## bare Ru(0001), inhibitor layer of octylphosphonic acid (bound by OctPO3H2 → PC8H18O3* + ½ H2), 1.57 nm² cell, 0.6 molecules per nm²
r2SCAN+rVV10 results
fractional coverage based on van der Waals radii: 0.40
largest gap diameter: 7.3 Å
mean height of the topmost atoms of the molecules above the surface: 5.0 Å

## bare Pt(111), reaction C5H4N* + H2 → pyridine + H* at a full inhibitor layer of pyridine (bound by pyridine → C5H4N* + ½ H2; 4.2 per nm²), 1.67 nm² cell
RPBE//r2SCAN+rVV10 results
remark: r2SCAN+rVV10 missed its lab check on layers' densities and losses
barrier height measured from the adsorbed state: 0.71 eV
transition-state energy relative to the separated reactants: 0.79 eV
largest step barrier relative to a minimum on the path: 0.50 eV
ΔE_rxn (separated reactants → adsorbed products): -0.19 eV
reaction energy between isolated reactants and isolated products: -0.83 eV
ΔE_rxn (separated reactants → separated products, surface annealed): -0.93 eV

## a-HfO2 with a surface OH coverage of 6.7 per nm², reaction O-H* + ZrCl4 → O-ZrCl3* + HCl at a full inhibitor layer of aniline (bound by aniline + OH* → C6H6N* + H2O; 4.2 per nm²), less one molecule per cell,, supercell area 1.19 nm², p_gas = 10 Pa
transition-state theory on ωB97M-V//r2SCAN+rVV10 results
remark: not checked against measurements; one patch of a glass that a learned potential made; with estimated vibrations
Arrhenius E_a of the reaction from the adsorbed state at 250 °C: 1.29 eV
log10[k(250 °C)/s⁻¹] for the adsorbed precursor state reacting: 0.6
log10 k_r (reverse reaction, k_r in s⁻¹) at 250 °C: 11.4
log10 of the reaction probability per impingement at T = 250 °C: 0.0

## bare TiN(100) surface, reaction [C2H4S2]H* + Ru(EtCp)2 → [C2H4S2]Ru(EtCp)* + EtCpH (Ru(EtCp)2 = bis(ethylcyclopentadienyl)ruthenium) at a full inhibitor layer of 1,2-ethanedithiol (bound by ethanedithiol → C2H5S2* + ½ H2; 3.4 per nm²), supercell area of 1.78 nm²
r2SCAN+rVV10 results
remark: not checked against measurements; other bonds change too; the reference layer relaxed to a lower form
ΔE_rxn (separated reactants → adsorbed products): 0.52 eV
reaction energy between isolated reactants and isolated products: 0.31 eV